First-principles data

* TiTaNiGe5 (P4/mmm, #123): r²SCAN near-Fermi-level density of states (DOS, window half-width ≈ 0.2 eV) 0.537 states/eV per atom
* LiScInAl (Pmmm, #47): GGA-PBEsol formation energy -0.4 eV/atom
* PtAuBi2 (P-3m1, #164): LDA formation energy -0.1 eV/atom
* BaIn4As2 (C2/m, #12): PET-OMAD-S (machine-learned potential) formation energy -0.3 eV/atom